DFT results

compound; system; method; remark; segregation energy relative to an interstitial site in bulk CuAl₂ (negative = favourable) [eV]
interstitial N at the (101)[010] symmetric tilt grain boundary in θ-CuAl₂; most stable interstitial site, solute coverage of 1 atom per 0.92 nm²; r²SCAN; "not checked against measurements; a lower structure of the clean boundary exists"; -0.52